Simulation summary

## crystalline Hf$_{3}$NbC$_{4}$/a-Al$_{2}$O$_{3}$ interface, with 7 O/nm² at the interface
DFT (r2SCAN) results
remark: a learned potential made the glass
metal work function after separation from the dielectric: 4.983 eV

## largely disordered AlHf/a-Al$_{2}$O$_{3}$ interface, with 7 O/nm² at the interface
DFT (r2SCAN) results
remark: a learned potential made the glass
metal work function after separation from the dielectric: 3.813 eV

## crystalline AgIr/a-HfO$_{2}$ interface, with 2 O/nm² at the interface
DFT (r2SCAN) results
remark: a learned potential made the glass
metal work function after separation from the dielectric: 5.380 eV
rigid work of separation: 2.098 J/m²

## Ti3Be on amorphous ZrO2
DFT (r2SCAN) results
remark: a learned potential made the glass
metal work function after separation from the dielectric: 3.703 eV
rigid work of separation: 4.428 J/m²

## W$_{3}$Ru/a-ZrO$_{2}$ interface
DFT (r2SCAN) results
remark: a learned potential made the glass
metal work function after separation from the dielectric: 4.330 eV
rigid work of separation: 2.916 J/m²

## crystalline Nb$_{3}$MoN$_{4}$/a-HfO$_{2}$ interface, with 7 O/nm² at the interface
DFT (r2SCAN) results
remark: a learned potential made the glass
metal work function after separation from the dielectric: 6.248 eV

## crystalline Zr3MoN4 on amorphous ZrO2
DFT (r2SCAN) results
remark: a learned potential made the glass
metal work function after separation from the dielectric: 2.645 eV
rigid work of separation: 2.681 J/m²

## crystalline Ta$_{3}$AlN$_{4}$/a-ZrO$_{2}$ interface, with 4.5 O/nm² at the interface
DFT (r2SCAN) results
remark: a learned potential made the glass
metal work function after separation from the dielectric: 5.926 eV

## crystalline MoTiN$_{2}$/a-HfSiO$_{4}$ interface, with 7 O/nm² at the interface
DFT (r2SCAN) results
remark: a learned potential made the glass
metal work function after separation from the dielectric: 5.948 eV

## crystalline Au$_{3}$Ni/a-Al$_{2}$O$_{3}$ interface, with 4.5 O/nm² at the interface
DFT (r2SCAN) results
remark: a learned potential made the glass
metal work function after separation from the dielectric: 6.122 eV
rigid work of separation: 1.759 J/m²

## Be$_{3}$In/a-ZrO$_{2}$ interface
DFT (r2SCAN) results
remark: a learned potential made the glass
metal work function after separation from the dielectric: 4.103 eV
rigid work of separation: 2.440 J/m²

## largely disordered Y/a-HfSiO$_{4}$ interface, with 7 O/nm² at the interface
DFT (r2SCAN) results
remark: a learned potential made the glass
metal work function after separation from the dielectric: 3.040 eV